{"compound": "clean Pd(111)", "system": "surface Pd atom (bonded to 9 Pd, and to In of the adsorbate; level with the adsorbate-free surface's top heavy atom; one of 3 alike) beside reacted InMe3 (split into CH3In (on Pd) and 2 × CH3 (on Pd)), surface coverage 0.95 nm⁻²", "method": "r2SCAN on r2SCAN+rVV10 geometries", "remark": "other products may be lower", "Bader charge of Pd (ground state) [e]": -0.16, "Bader charge of Pd (with the core hole, counting its charge) [e]": 0.06, "range of the initial-state Pd 3d5/2 shifts over the like atoms (highest less lowest) [eV]": 0.10}